First-principles data

According to r²SCAN, harmonic, the yttrium platinum beryllium carbide YPt₂Be₂C (I4/mmm) has a lowest optical phonon at Γ (negative if imaginary) by r2SCAN of 75 cm⁻¹, a highest phonon at Γ without the LO shift by r2SCAN of 1043 cm⁻¹, a lowest phonon among the waves that double the cell (negative if imaginary) by r2SCAN of 41 cm⁻¹, a most imaginary phonon (negative, or 0 if there is none) by r2SCAN of 0 cm⁻¹, a top of the phonon spectrum by r2SCAN of 1071 cm⁻¹ and a mean phonon frequency by r2SCAN of 316 cm⁻¹.
At the r²SCAN+rVV10 with independent particles and HSE06's gap, at long wavelengths level, K₄ZrTe₃Se (Pnma) shows a long-wave birefringence by independent particles of 0.047 and a long-wave refractive index by independent particles of 2.10.
According to PBEsol with independent particles and HSE06's gap, where absorption reaches 1 per μm, Ba2SrUO6 (R-3) (gap: HSE06, wavelength: 589, thickness: 500) has a photon energy at which absorption reaches 1 per μm of 4.79 eV.
At the DFT (r2SCAN) level, the zirconium chromium boride ZrCrB₄ (Cmmm) shows a density of 5.70 g/cm³, an energy above competing phases of -14 meV/atom, a cohesive energy of 6.38 eV/atom and a states at Fermi level of 0.22 per eV per atom.
According to r²SCAN+rVV10, BaMgBiAs (I4/mmm) has a least plasma energy over polarisations of 0.10 eV, a share of sunlight that a flat surface absorbs of 52 %, a plasmonic quality −ε1/ε2 at 555 nm of 0.00, a reflectance at 555 nm of 20 %, a transmittance of daylight through a film 10 nm thick of 68 % and a contrast of the reflectance between polarisations at 555 nm of 17 points.
According to r²SCAN+rVV10, Pd2HfTe2 (I-42d) has a density of 8.80 g/cm³, an energy above competing phases of 75 meV/atom and a cohesive energy of 4.80 eV/atom.
At the DFT (r2SCAN) level, the rubidium sodium germanide Rb₃NaGe₄ (Cc) shows a magnetic moment of 0.0 μB per atom.
According to isotropic Eliashberg theory in PBEsol, LiTiSi (P4/nmm) has a superconducting temperature by isotropic Eliashberg theory of 0.0 K.